Computed values

| formula | space group | system | method | remark | result |
|---|---|---|---|---|---|
| LaCuI4 | I41/a | - | DFT (r2SCAN) | - | magnetic moment 0.0 μB/atom |
| BaOsO5 | Cm | no spin | r2SCAN+rVV10 | - | atomic volume 16 A^3/atom |
| cubic TlNi4Nd | F-43m | - | DFT (r2SCAN) | 4f moments left out | magnetic moment 0.0 μB/atom |
| Cs2Li3GaO4 | Ibam | ion: Li, by: vacancy | the learned potential PET-MAD (on structures that it relaxed and DFT didn't) | - | Li vacancy migration barrier from a machine-learned potential 0.35 eV; E_m(V_Li) for 3D percolation (MLIP) 2.91 eV |